{"formula": "trigonal Cd3SnSTe3", "sg": "P3m1, trigonal", "case": "ε_biax = -0.8% in the (11-20) plane", "xc": "SevenNet-0 (machine-learned potential)", "V/N [Å^3/atom]": 35.0}
{"formula": "tetragonal NiHf8Ge3", "sg": "P422, tetragonal", "xc": "r2SCAN", "unit-cell parameter a [angstrom]": 6.563, "length of lattice vector c [angstrom]": 5.241, "crystallographic density D_x [g cm⁻³]": 12.54, "avg. NN distance r_NN [angstrom]": 2.723, "shortest Hf–neighbor distance in the first coordination shell [angstrom]": 2.774, "longest Hf bond length in the first coordination shell [angstrom]": 3.549}
{"formula": "orthorhombic AuCs2P", "sg": "Cmcm, orthorhombic", "xc": "HSE06", "calculated band-gap energy [eV]": 1.40}
{"formula": "tetragonal MgSrSb", "sg": "I4/mmm, tetragonal", "xc": "MACE-MPA-0 (machine-learned potential)", "formation energy from the elements [eV/atom]": -0.72}
{"formula": "trigonal Zr2SnSe3Te3", "sg": "P3m1, trigonal", "xc": "r2SCAN+rVV10", "DOS near E_F (about ±0.2 eV) [states/eV per atom]": 0.144}
{"formula": "hexagonal NbSrB4", "sg": "P6/mmm, hexagonal", "xc": "LDA", "V/N [Å^3/atom]": 10.7}
{"formula": "tetragonal Ca4K2RbCsAs4", "sg": "I4mm, tetragonal", "xc": "HSE06", "crystallographic density D_x [g cm⁻³]": 2.987, "avg. NN distance r_NN [angstrom]": 3.133, "unit-cell parameter a [angstrom]": 7.285, "length of lattice vector c [angstrom]": 15.85, "mean distance between the arsenic site and the 4 closest atoms [angstrom]": 2.969}
{"formula": "rhombohedral GaNiMg2O6", "sg": "R3, rhombohedral", "case": "ε_biax = +1% in the (0001) plane", "xc": "r2SCAN", "DOS near E_F (about ±0.2 eV) [states/eV per atom]": 0.481, "electron spin polarization in an energy window around E_F [%]": -96.16, "largest local spin magnetic moment μ_spin [Bohr magnetons]": 0.171, "strain energy per atom [meV/atom]": 1.721, "mean in-plane stress σ_∥ (positive = tensile) [GPa]": 3.313}
{"formula": "monoclinic Pt2SnTiS8", "sg": "C2/m, monoclinic", "xc": "PET-OMAD-S+D3(BJ) (machine-learned potential)", "softest optical mode frequency at q = 0 (negative if unstable) [cm⁻¹]": -167.8}
{"formula": "InCrGaF6", "sg": "C2", "xc": "r2SCAN+rVV10", "largest local spin magnetic moment μ_spin [Bohr magnetons]": 3.312}
{"formula": "trigonal AgRh3Ir2", "sg": "P3m1, trigonal", "case": "ε_[0001] = +1.5%, uniaxial", "xc": "PBEsol", "V/N [Å^3/atom]": 14.3}
{"formula": "Mn8Ge", "sg": "I4/mmm", "xc": "PBEsol", "crystallographic density D_x [g cm⁻³]": 8.820, "avg. NN distance r_NN [angstrom]": 2.356, "unit-cell parameter a [angstrom]": 7.422, "length of lattice vector c [angstrom]": 3.501, "mean distance between the manganese site and the 12 closest atoms [angstrom]": 2.467}